DFT results

DFT (r2SCAN) run on tin lead oxide Sn5Pb3O12 (space group P1) finished: theoretical band gap = 0.5 eV
r2SCAN+D4 run on rubidium copper sulfide RbCuS (space group I4/mmm), I-4m2 symmetry prior to optimization finished: static dielectric constant = 6
PBEsol+SOC run on K2H2Te (space group C2/c) finished: formation energy = -0.6 eV per atom
HISS run on intermetallic Rh3NiGa2 (space group P2/m), keeping the Rh3PtGa2 lattice finished: magnetic moment = 0.3 μB per atom
DFT-PBEsol run on lutetium tungsten oxide Lu2WO6 (space group I-42m) finished: lowest optical phonon at the zone centre (negative if imaginary) = 66.30 cm⁻¹
hybrid DFT (HSE06) run on TiW4 (space group P-1) finished: theoretical band gap = 0.0 eV
DFT (r2SCAN) run on La3InC (space group Pm-3m) finished: volume = 29 Å³ per atom
DFT-PBEsol run on LaCu2In3 (space group P6/mmm) finished: density = 8.121 g/cm³, mean distance to the nearest neighbour = 2.813 Å, lattice constant a = 5.848 Å, lattice constant c = 4.215 Å, mean distance from the In site to its 8 nearest neighbours = 2.812 Å
hybrid DFT (HSE06) run on InGa6P5As2 (space group R3m), uniaxial strain ∥ [11-20]: -0.75% finished: volume = 22 Å³ per atom
DFT (r2SCAN) run on intermetallic Fe3Pb (space group P63/mmc) finished: magnetic moment = 2.1 μB per atom
DFT (r2SCAN) run on ordered LiAl0.5Ga0.5I4 (space group C2) finished: shortest distance from Li to its first shell of neighbours = 2.788 Å, longest distance from Li to its first shell of neighbours = 2.792 Å
DFT-PBEsol run on Ba2AuAs (space group R-3m) (remark: doubtful) finished: static dielectric constant = 21
rVV10 run on ZrTe2S6 (space group C2/m), (001) plane strained biaxially by -1% finished: lowest optical phonon at the zone centre (negative if imaginary) = 10.17 cm⁻¹
PET-OMat-S (machine-learned potential) run on Gd2Ni2GeSi (space group P-6m2) finished: shear modulus (Hill average) = 29.89 GPa, Young's modulus (Hill average) = 80.56 GPa, elastic constant C11 = 149.3 GPa, elastic constant C12 = 98.84 GPa, elastic constant C13 = 66.93 GPa, elastic constant C33 = 86.58 GPa
r2SCAN+D3(BJ) run on ordered Al2S2Te0.5Se0.5 (space group Cm), (100) plane strained biaxially by -3% finished: theoretical band gap = 0.9 eV
DFT (LDA) run on AlB2-type NbB2 finished: lowest optical phonon at the zone centre (negative if imaginary) = 443.0 cm⁻¹
PET-MAD-S 1.6 (machine-learned potential) run on scandium niobium silicide ScNb2Si2 (space group P4/mbm) finished: volume = 16 Å³ per atom
rVV10 run on ordered BeCl1.5I0.5 (space group Cm) finished: volume = 26 Å³ per atom
DFT (LDA) run on BeHg2Se2Te (space group Imm2) finished: theoretical band gap = 0.0 eV
MS1 run on ruthenium platinum oxide RuPtO4 (space group Cmmm), (001) plane strained biaxially by -2.4% finished: volume = 10 Å³ per atom
hybrid DFT (HSE06) run on orthorhombic LaTaO4, (100) plane strained biaxially by +3% finished: theoretical smallest direct gap = 5.392 eV, energy relative to the unstrained cell = 16.00 meV/atom, mean in-plane stress, positive in tension = 5.914 GPa
hybrid DFT (HSE06) run on potassium yttrium indium chloride KYIn2Cl6 (space group R3) finished: theoretical band gap = 4.7 eV
DFT (LDA) run on VTe2 (space group P-3m1) (remark: doubtful) finished: lowest optical phonon at the zone centre (negative if imaginary) = 110.8 cm⁻¹
r2SCAN+SOC run on ordered ZnS0.6Te0.2Se0.2 (space group P1) (remark: doubtful: it includes the strain energy of another functional's geometry) finished: energy of mixing from Zn5S3Se2 and Zn5S3Te2 in the C2 structure = 4.050 meV/atom
PBEsol+D3(BJ) run on K2AgI2Br (space group Immm) finished: electron effective mass = 0.31 electron masses
DFT (LDA) run on Nb3In (space group Pm-3n), -1% biaxial strain in the (110) plane finished: theoretical band gap = 0.0 eV; vs measured: unstrained Nb3In (Pm-3n): band gap 0 eV (a metal, no gap)
DFT-PBEsol run on Ga2Al2N3P (space group Cm) finished: lowest optical phonon at the zone centre (negative if imaginary) = 128.4 cm⁻¹
rev-vdW-DF2 run on ruthenium oxide RuO4 (space group C2/c) finished: volume = 15 Å³ per atom
MACE-MPA-0 (machine-learned potential) run on intermetallic RuAgGaAl (space group F-43m) (remark: without LO-TO splitting) finished: highest zone-center phonon = 242 cm⁻¹
DFT-PBEsol run on La4O4TeS (space group Cmmm) (remark: without LO-TO splitting) finished: highest zone-center phonon = 535 cm⁻¹
MACE-MPA-0 (machine-learned potential) run on In4AsSb3 (space group R3m) finished: volume = 34 Å³ per atom
PET-MAD-S 1.6 (machine-learned potential) run on SrLiSF (space group P4/nmm) finished: lowest optical phonon at the zone centre (negative if imaginary) = 106.1 cm⁻¹